monoclinic hafnia, sulfur on the oxygen site, 3-fold Hf-coordinated O site, mean distance 2.08 Å, total magnetic moment 0 μB for q = 0 and 1 μB for q = -1; HISS (remark: from an extrapolated curve; such barriers missed their lab check, and real ones can be far lower); classical barrier to electron trapping by the defect in charge state 0, from configuration-coordinate curves 0.11 eV; Marcus electron-capture barrier, q = 0 0.13 eV
wurtzite GaN in P63mc, interstitial W, net spin 2 μB at charge +2 and 1 μB at charge +1, in a metastable form at charge +1; r2SCAN (remark: from an extrapolated curve; such barriers missed their lab check, and real ones can be far lower); classical barrier to electron trapping by the defect in charge state +2, from configuration-coordinate curves 0.08 eV; Marcus electron-capture barrier, q = +2 0.08 eV; Marcus barrier for valence-band hole capture by the +1 charge state 1.48 eV
β-Si3N4 in P63/m, P on N's site, on the N site with 3 Si neighbours at a mean 1.73 Å, net spin 0 μB at charge +2 and 1 μB at charge +1; r2SCAN (remark: one charge is never the lowest (negative U); such barriers missed their lab check, and real ones can be far lower); classical barrier to electron trapping by the defect in charge state +2, from configuration-coordinate curves 2.35 eV; Marcus electron-capture barrier, q = +2 0.84 eV; classical hole capture barrier at charge +1 from the configuration coordinate diagram 0.11 eV; Marcus barrier for valence-band hole capture by the +1 charge state 0.10 eV
α-quartz SiO2 in P3221, Sb on Si's site, net spin 0 μB at charge +1 and 1 μB at charge 0; DD-r²SCAN (remark: one vibration describes it poorly; such barriers missed their lab check, and real ones can be far lower); classical hole capture barrier at charge 0 from the configuration coordinate diagram 1.91 eV; Marcus barrier for valence-band hole capture by the 0 charge state 1.19 eV
4H-SiC in P63mc, interstitial N, net spin 1 μB at charge 0 and 0 μB at charge -1, in a metastable form at charge -1; HSE06 (remark: such barriers missed their lab check, and real ones can be far lower); classical barrier to electron trapping by the defect in charge state 0, from configuration-coordinate curves 0.00 eV; Marcus electron-capture barrier, q = 0 0.00 eV; Marcus barrier for valence-band hole capture by the -1 charge state 0.64 eV
IGZO (InGaZnO₄) in P2/m, pair made of zinc on the gallium site and an interstitial hydrogen atom, ordered cation arrangement, net magnetization 1 μB (q = +1), 0 μB (q = 0); HISS (remark: such barriers missed their lab check, and real ones can be far lower); classical barrier to electron trapping by the defect in charge state +1, from configuration-coordinate curves 0.79 eV